Computed values

[rev-vdW-DF2] bond-breaking step CH₃OH* → CH₂OH* + H* on oxygen-precovered rhodium (111), 11.9 O nm⁻², lateral cell area: 1.01 nm² (remark: not checked against measurements; the layer rearranges into a higher form than its reference, and a lower one may exist): reaction energy at infinite separation of the adsorbed species = 0.80 eV
[RPBE//rev-vdW-DF2] reaction NiCp(NO)* → Ni(NO)* + (Cp)* on Al-terminated NiAl(100) (remark: this method puts whole depositions too far uphill; an adsorbate's ring lies on the surface, and has nearly left its metal): reaction energy at infinite separation of the adsorbed species = -0.78 eV